DFT results

When As_Se (site 3 of 5) in Mo₃VSe₇Te (Cm, monoclinic) (site fraction 1/28) is calculated with r²SCAN+D3(BJ), the D(E) averaged from about 0.4 eV below to about 0.4 eV above EF is 0.415 states/eV per atom.
We ran HSE06 hybrid DFT on In_Sn (site 1 of 4) in Au₃CuSn₄ (P-3m1, trigonal) (site fraction 1/24) and found that its D(E) averaged from about 0.4 eV below to about 0.4 eV above EF is 0.303 states/eV per atom.
When neutral V_Ga in Sc₅Ga₂Te (Fmmm, orthorhombic) (32 atoms/cell) is calculated with HSE06 hybrid DFT, the D(E) averaged from about 0.4 eV below to about 0.4 eV above EF is 0.825 states/eV per atom.
We ran r2SCAN meta-GGA on Ag₆InAl (R-3, rhombohedral) and found that its D(E) averaged from about 0.4 eV below to about 0.4 eV above EF is 0.262 states/eV per atom.
We ran vdW-DF3-opt1 on Ag_Ga in Cr₂GaC MAX phase (P6₃/mmc, hexagonal) (site fraction 1/8) and found that its D(E) averaged from about 0.4 eV below to about 0.4 eV above EF is 0.866 states/eV per atom.
When Fe substituting for Co in RhCo8S8 (I4/mmm) (1 in 16) is calculated with HISS, the D(E) averaged from about 0.4 eV below to about 0.4 eV above EF is 0.130 states/eV per atom.
We ran DFT (PBEsol) on O_N in BaPdN (P4₂/mmc, tetragonal) (site fraction 1/8) and found that its D(E) averaged from about 0.4 eV below to about 0.4 eV above EF is 0.453 states/eV per atom.
We ran LDA (VWN) on Mn₃B₂ (P4/mbm, tetragonal) and found that its D(E) averaged from about 0.4 eV below to about 0.4 eV above EF is 0.985 states/eV per atom, its spin polarization ratio near the Fermi energy is 29.27 % and its max. atomic spin moment ms is 1.325 μ_B.